Computed values

## α-cristobalite SiO₂(101) surface with 4.9 single silanol groups per nm², band of the C-C stretch of CH3 bonded to C (mixed with the rock of CH3 bonded to C; one mode per cell) at the reacting site before the step O-Ru(EtCp)* + N2H4 → O-Ru(NHNH2)* + EtCpH (earlier: Ru(EtCp)(dmpd) binds at O-H and loses dmpd as Hdmpd; dmpd = 2,4-dimethylpentadienyl), A_cell = 1.6 nm²
DFT-PBEsol results
remark: not checked against measurements; another conformer than in r2SCAN+rVV10; rough, from few k-points
per-cell infrared absorption intensity summed over x and y in the surface plane: 3.1 km/mol

## Si(110) slab with H atoms on the remaining surface sites, band of the antisymmetric C-H stretch of CH3 bonded to Ge (2 modes per cell) at the reacting site before the step CH3* + H* → CH4(g) (at two bonded surface atoms (Ge-CH3 and Ge-H)), A_cell = 1.3 nm²
DFT-PBEsol results
remark: not checked against measurements; rough, from few k-points
per-cell infrared absorption intensity summed over x and y in the surface plane: 3.5 km/mol